We ran mBJ on TiZrCaBaO₆ (F-43m) and found that its CBM effective mass is 0.78 m_e.
When ordered Li₀.₅Na₁.₅O (Ibam) is calculated with DFT (PBE), the CBM effective mass is 0.26 m_e.
When mercury zinc telluride (HgZn₅Te₆) (Cm) is calculated with DFT (r2SCAN), the CBM effective mass is 0.09 m_e.
We ran PBE+D3 on AgCuCl2 (P3m1) and found that its CBM effective mass is 0.20 m_e.
When an ultrathin sheet of platinum sulfide (PtS₂) (P-3m1) (thickness 1 layer) is calculated with PBE+D3(BJ), the CBM effective mass is 0.39 m_e.
When cesium potassium selenide (CsKSe₃) (Cm) is calculated with DFT (PBEsol), the CBM effective mass is 0.48 m_e.
We ran r²SCAN+D3(BJ) on 24H-CdI2 (P3m1) and found that its CBM effective mass is 0.72 m_e.
When SnZnMgGeO₆ (R3) is calculated with DFT-LDA, the CBM effective mass is 0.26 m_e.
We ran DFT (PBEsol) on Cd₂Mg₂SSeTe₂ (Pmm2) and found that its CBM effective mass is 0.14 m_e.
We ran DFT (PBE) on ZrHfSc₃YO₁₀ (Cm) and found that its CBM effective mass is 2.78 m_e.
We ran PBE+D3 on a sheet of BiSbSeTe2 (C2/m) (1 layer) and found that its CBM effective mass is 0.10 m_e.
We ran rSCAN on barium strontium chloride (Ba₂SrCl₆) (P-62m) and found that its CBM effective mass is 0.57 m_e.